Cd2Mg4S2Te3Se (Cm) was studied in TASK, where its calculated band-gap energy equals 2.7 eV.
NiSnBi2 (P3m1) was studied in GGA-PBEsol, where its reflectivity R(λ = 589 nm) equals 54.67 %, its index of refraction n for 589 nm light equals 2.685, its optical constant k at λ = 589 nm equals 3.180, its index of refraction n for 193 nm light equals 0.916 and its optical constant k at λ = 193 nm equals 1.807.
AgCuCdSnS4 (I-4) was studied in MACE-MPA-0 (machine-learned potential), where its C44 equals 25.37 GPa, its maximum zone-centre vibrational frequency of the computational cell equals 296.8 cm⁻¹, its polycrystalline Poisson's ratio ν (Hill average) equals 0.354, its vL (polycrystal) equals 4.011 km/s, its speed of sound (shear waves, polycrystal) equals 1.909 km/s and its Debye temperature from elastic wave velocities equals 223.2 K.
InBiV2O8 (I-4) (1 + 1 superlattice) was studied in sX-LDA, where its calculated band-gap energy equals 2.6 eV.
CaNi2GeSi (P4/nmm) was studied in HISS, where its density of states within about 0.4 eV of the Fermi energy equals 0.352 states/eV per atom.
Within GGA-PBEsol, Zr3In (Pm-3n) is found to have an enthalpy of formation of -0.3 eV per atom.
Within M06-SX, GeSSe (C2/m) is found to have a calculated band-gap energy of 2.6 eV.
Within GGA-PBEsol, Sr2CaMgPb2 (Pmc2_1) (1 + 1 superlattice) is found to have an average volume per atom of 32 Å³ per atom.
MoCr5 (Cmmm) was studied in r2SCAN meta-GGA, where its density of states within about 0.4 eV of the Fermi energy equals 0.691 states/eV per atom.
Within OFR2, K2FeRuO6 (Fm-3m) (1 + 1 superlattice) (remark: doubtful: it includes the strain energy of another functional's geometry) is found to have an enthalpy of formation of -1.3 eV per atom.
Nb3TaTiMo2 (R3m) (1 + 1 superlattice) was studied in BEEF-vdW, where its average volume per atom equals 17 Å³ per atom.
K2Na2PoTe (P4/nmm) (2 + 2 superlattice) was studied in r2SCAN meta-GGA, where its calculated band-gap energy equals 2.0 eV.
Within GGA-PBEsol, Ta2Zr2In2AlGa (P4mm) (1 + 1 superlattice) is found to have an enthalpy of formation of -0.2 eV per atom.
Within r2SCAN meta-GGA, ordered Ag2In0.5Ga0.5 (Amm2) (1 + 1 superlattice) is found to have an average bond length from Ga to its 12 closest atoms of 2.939 Å.
Within HSE06 hybrid DFT, Y6ZnCdN2 (P4/mmm) (1 + 1 superlattice) (remark: doubtful: it includes the strain energy of another functional's geometry) is found to have an enthalpy of formation of -0.8 eV per atom.
Within GGA-PBEsol, MgZn3Hg2S2Se4 (Cm) is found to have an average volume per atom of 24 Å³ per atom.
Within HSE06 hybrid DFT, Mg3Cd3Se2Te4 (Cm) is found to have an average volume per atom of 32 Å³ per atom.
Within r2SCAN meta-GGA, La2AgAuIn6 (P4mm) (2 + 2 superlattice) is found to have an enthalpy of formation of -0.5 eV per atom.
Within DFT-LDA, CuRuAl2 (P4/mmm) (1 + 1 superlattice) (remark: doubtful: it includes the strain energy of another functional's geometry) is found to have an enthalpy of formation of -0.5 eV per atom.
LiMgYAg (F-43m) (1 + 1 superlattice) was studied in GGA-PBEsol, where its average volume per atom equals 21 Å³ per atom.
Within r2SCAN meta-GGA, MoWPt2Pd2 (Pmm2) (2 + 2 superlattice) is found to have a density of states within about 0.4 eV of the Fermi energy of 0.560 states/eV per atom.
Within HSE06 hybrid DFT, CoRu2Sb (P4/mmm) (remark: not the ground state) is found to have a calculated band-gap energy of 0.0 eV.
Within MACE-MPA-0 (machine-learned potential), Pb2CdSnS4 (P2/m) is found to have a Debye temperature from elastic wave velocities of 203.2 K.
AgAsS (Pnma) was studied in DFT-LDA (remark: doubtful: it includes the strain energy of another functional's geometry), where its enthalpy of formation equals -0.1 eV per atom.